{"formula": "amorphous HfO2 surface with an OH density of 6.7 nm⁻²", "case": "reaction [C5H9O2]* + HfCp(NMe2)3 → NMe2* + [C5H9O2]Hf(C5H5)(NMe2)2* (HfCp(NMe2)3 = (cyclopentadienyl)tris(dimethylamido)hafnium) at a full inhibitor layer of pivalic acid (bound by tBuCOOH + OH* → C5H9O2* + H2O; 3.3 per nm²), 1.19 nm² cell, gas at 10 Pa", "xc": "transition-state theory on r2SCAN+rVV10", "remark": "not checked against measurements; from a constrained structure, not a true saddle; one patch of a glass that a learned potential made; with estimated vibrations", "log10 of the pre-exponential factor for the reaction from the adsorbed state in s⁻¹ at 250 °C": 8.1, "log10 k_fwd (k_fwd in s⁻¹, adsorbed reactant) at 250 °C": -18.5}
{"formula": "Si(100)-2×1:H, with a single H on every dimer atom", "case": "reaction B2H6 → B2H5* + H* (opening one of the surface's Si-Si bonds), 1.18 nm² cell, gas at 10 Pa", "xc": "transition-state theory on r2SCAN+rVV10", "remark": "this method missed its lab check on sticking probabilities; a lower path may exist; with estimated vibrations", "log10 of the pre-exponential factor for the reaction from the adsorbed state in s⁻¹ at 250 °C": 12.5, "log10 k_fwd (k_fwd in s⁻¹, adsorbed reactant) at 250 °C": -15.3}
{"formula": "amorphous SiO2 surface with an OH density of 4.1 nm⁻²", "case": "reaction [CHO2]* + Ru(EtCp)2 → EtCp* + [CHO2]Ru(EtCp) (Ru(EtCp)2 = bis(ethylcyclopentadienyl)ruthenium) at a full inhibitor layer of HCOOH (bound by HCOOH + OH* → CHO2* + H2O; 4.1 per nm²), less one molecule per cell,, 1.45 nm² cell, gas at 10 Pa", "xc": "transition-state theory on r2SCAN+rVV10", "remark": "not checked against measurements; from a constrained structure, not a true saddle; one patch of a glass that a learned potential made; the constraint may raise the top; the slab has a lower form; with estimated vibrations", "log10 of the pre-exponential factor for the reaction from the adsorbed state in s⁻¹ at 250 °C": 11.1, "log10 k_fwd (k_fwd in s⁻¹, adsorbed reactant) at 250 °C": -24.2}
{"formula": "(2×2) oxygen-covered Ru(0001) surface (¼ ML in threefold hcp sites)", "case": "reaction H2 → H* + H* (with one H going to the surface's O), 1.01 nm² cell, gas at 10 Pa", "xc": "transition-state theory on r2SCAN+rVV10", "remark": "this method missed its lab check on barriers; with estimated vibrations", "log10 of the pre-exponential factor for the reaction from the adsorbed state in s⁻¹ at 250 °C": 12.9, "log10 k_fwd (k_fwd in s⁻¹, adsorbed reactant) at 250 °C": 1.2}
{"formula": "clean W(110)", "case": "reaction Mo(NtBu)2(NMe2)2 → Mo(NtBu)(NMe2)2* + NtBu* (Mo(NtBu)2(NMe2)2 = bis(tert-butylimido)bis(dimethylamido)molybdenum) at a full inhibitor layer of aniline (bound by aniline → C6H6N* + ½ H2; 2.0 per nm²), 1.48 nm² cell, gas at 10 Pa", "xc": "transition-state theory on r2SCAN+rVV10", "remark": "not checked against measurements; an unconfirmed saddle; with estimated vibrations", "log10 of the pre-exponential factor for the reaction from the adsorbed state in s⁻¹ at 250 °C": 9.2, "log10 k_fwd (k_fwd in s⁻¹, adsorbed reactant) at 250 °C": -13.2}
{"formula": "amorphous Si3N4 with 4.3 NH2 and 4.3 NH per nm²", "case": "reaction N-[C2H6ClSi]* + MoCl5 → N-MoCl4* + [C2H6ClSi]Cl at a full inhibitor layer of dichlorodimethylsilane (bound by SiMe2Cl2 + H* → SiC2H6Cl* + HCl; 2.6 per nm²), less one molecule per cell,, 1.16 nm² cell, gas at 10 Pa", "xc": "transition-state theory on r2SCAN+rVV10", "remark": "not checked against measurements; a structure isn't fully relaxed; from a constrained structure, not a true saddle; its edge-sharing tetrahedra may be unusually reactive; one patch of a glass that a learned potential made; the slab has a lower form; with estimated vibrations", "log10 of the pre-exponential factor for the reaction from the adsorbed state in s⁻¹ at 400 °C": 13.2, "log10 k_fwd (k_fwd in s⁻¹, adsorbed reactant) at 400 °C": -20.3}
{"formula": "amorphous Al2O3 with 7.2 OH per nm²", "case": "reaction [C2H3O2]* + WF6 → F* + [C2H3O2]WF5* at a full inhibitor layer of acetic acid (bound by AcOH + OH* → C2H3O2* + H2O; 5.4 per nm²), less one molecule per cell,, 1.11 nm² cell, gas at 10 Pa", "xc": "transition-state theory on r2SCAN+rVV10", "remark": "not checked against measurements; one patch of a glass that a learned potential made; the reference layer relaxed to a lower form; the slab has a lower form; with estimated vibrations", "log10 of the pre-exponential factor for the reaction from the adsorbed state in s⁻¹ at 400 °C": 11.0, "log10 k_fwd (k_fwd in s⁻¹, adsorbed reactant) at 400 °C": 6.1}
{"formula": "clean Mo(110)", "case": "reaction [C2H5O]* + Mo(cht)(CO)3 → [C2H5O]Mo(cht)(CO)2* + CO (Mo(cht)(CO)3 = tricarbonyl(cycloheptatriene)molybdenum) at a full inhibitor layer of ethanol (bound by EtOH → C2H5O* + ½ H2; 5.9 per nm²), 1.54 nm² cell, gas at 10 Pa", "xc": "transition-state theory on r2SCAN+rVV10", "remark": "not checked against measurements; from a constrained structure, not a true saddle; the constraint may raise the top; with estimated vibrations", "log10 of the pre-exponential factor for the reaction from the adsorbed state in s⁻¹ at 250 °C": 9.7, "log10 k_fwd (k_fwd in s⁻¹, adsorbed reactant) at 250 °C": -9.5}
{"formula": "clean Co(0001)", "case": "reaction HfCl4 → HfCl4* (between the inhibitors) at a full inhibitor layer of (dimethylamino)trimethylsilane (bound by SiMe3(NMe2) → SiC5H14N* + ½ H2; 2.0 per nm²), 1.47 nm² cell, gas at 10 Pa", "xc": "transition-state theory on r2SCAN+rVV10", "remark": "not checked against measurements; from a constrained structure, not a true saddle; the inhibitors move aside, over an unknown barrier; the top may be a constrained point on the way into the layer; with estimated vibrations", "log10 of the pre-exponential factor for the reaction from the adsorbed state in s⁻¹ at 250 °C": 12.4, "log10 k_fwd (k_fwd in s⁻¹, adsorbed reactant) at 250 °C": 11.3}
{"formula": "amorphous WO3 with 4.1 × 10¹⁴ OH/cm² (model of W native oxide)", "case": "reaction O-H* + MoCl5 → O-MoCl4* + HCl at a full inhibitor layer of butylphosphonic acid (bound by BuPO3H2 + OH* → PC4H10O3* + H2O; 1.4 per nm²), less one molecule per cell,, 1.46 nm² cell, gas at 10 Pa", "xc": "transition-state theory on r2SCAN+rVV10", "remark": "not checked against measurements; one patch of a glass that a learned potential made; with estimated vibrations", "log10 of the pre-exponential factor for the reaction from the adsorbed state in s⁻¹ at 400 °C": 13.2, "log10 k_fwd (k_fwd in s⁻¹, adsorbed reactant) at 400 °C": 8.3}
{"formula": "clean TiN(100) surface", "case": "reaction MoOCl4 → MoOCl3* + Cl* at a full inhibitor layer of butylphosphonic acid (bound by BuPO3H2 → PC4H10O3* + ½ H2; 5.6 per nm²), less one molecule per cell,, 1.78 nm² cell, gas at 10 Pa", "xc": "transition-state theory on r2SCAN+rVV10", "remark": "not checked against measurements; each molecule is taken to wait as the bound ion; from a constrained structure, not a true saddle; its electronic state is in doubt; the adsorbed precursor is ionized, so this holds only at about one per cell; with estimated vibrations", "log10 of the pre-exponential factor for the reaction from the adsorbed state in s⁻¹ at 400 °C": 10.9, "log10 k_fwd (k_fwd in s⁻¹, adsorbed reactant) at 400 °C": 6.7}
{"formula": "a-MoO3 with 4.1 OH/nm² (Mo native oxide model)", "case": "reaction Hf(OtBu)4 → Hf(OtBu)3* + OtBu* (Hf(OtBu)4 = tetrakis(tert-butoxo)hafnium), 1.46 nm² cell, gas at 10 Pa", "xc": "transition-state theory on r2SCAN+rVV10", "remark": "this method missed its lab check on sticking probabilities; from a constrained structure, not a true saddle; one patch of a glass that a learned potential made; with estimated vibrations", "log10 of the pre-exponential factor for the reaction from the adsorbed state in s⁻¹ at 250 °C": 14.8, "log10 k_fwd (k_fwd in s⁻¹, adsorbed reactant) at 250 °C": 11.4}